At the HSE06 level, an O atom (bonded to 2 Si at 1.63 Å with an angle of 130°; 0.1 Å into the amorphous Hf0.5Zr0.5O2 from the interface) in a stack of amorphous Hf0.5Zr0.5O2 on an amorphous SiO2 substrate (remark: one small model of the interface) shows a q_O (IAO, ground state) of -0.94 e.